We ran transition-state theory on r²SCAN+rVV10 on the reaction HfCl4 → HfCl3* + Cl* at a full inhibitor layer of 1,2-ethanedithiol (bound by ethanedithiol → C2H4* + 2 S* + H2; 2.0 per nm²) on W(110) (clean surface) (surface cell area 1.48 nm², p = 10 Pa) (remark: not checked against measurements; an unconfirmed saddle; the inhibitors move aside, over an unknown barrier; with estimated vibrations) and found that its log10 of the prefactor of the reaction from the adsorbed state in s⁻¹ (250 °C) is 13.1 and its log10 of the rate constant of the reaction from the adsorbed state in s⁻¹ (250 °C) is 11.6. We ran transition-state theory on r²SCAN+rVV10 on the reaction Si2Cl6 → Si(SiCl3)Cl2* + Cl* on pristine (100) surface of TiN (surface cell area 1.16 nm², p = 10 Pa) (remark: this method missed its lab check on sticking probabilities; a lower path may exist; an unconfirmed saddle; the adsorbed molecule has a nearly broken bond; with estimated vibrations) and found that its log10 of the prefactor of the reaction from the adsorbed state in s⁻¹ (250 °C) is 12.8 and its log10 of the rate constant of the reaction from the adsorbed state in s⁻¹ (250 °C) is 11.1. When the reaction [C4H11O3P]* + Ru(dmbd)(CO)3 → [C4H11O3P]Ru(dmbd)(CO)2* + CO (Ru(dmbd)(CO)3 = tricarbonyl(2,3-dimethylbutadiene)ruthenium) at a full inhibitor layer of butylphosphonic acid (bound by BuPO3H2 → PC4H10O3* + ½ H2; 5.7 per nm²) on bare Ru(0001) (1.57 nm² cell, gas at 10 Pa) is calculated with transition-state theory on r²SCAN+rVV10 (remark: not checked against measurements; from a constrained structure, not a true saddle; the reference layer relaxed to a lower form; with estimated vibrations), the log10 of the prefactor of the reaction from the adsorbed state in s⁻¹ (250 °C) is 11.7 and the log10 of the rate constant of the reaction from the adsorbed state in s⁻¹ (250 °C) is -56.6. When the reaction benzotriazole → C6H4N3* + H* (by N-H scission, opening one of the surface's Si-O bonds) on SiOCH, modeled as methylated amorphous SiO₂ with 2.8 Si-CH₃ and 1.4 OH per nm² (surface cell area 1.45 nm², p = 10 Pa) is calculated with transition-state theory on r²SCAN+rVV10 (remark: this method missed its lab check on sticking probabilities; one patch of a glass that a learned potential made; the slab may have a lower form; with estimated vibrations), the log10 of the prefactor of the reaction from the adsorbed state in s⁻¹ (250 °C) is 11.6 and the log10 of the rate constant of the reaction from the adsorbed state in s⁻¹ (250 °C) is -6.1.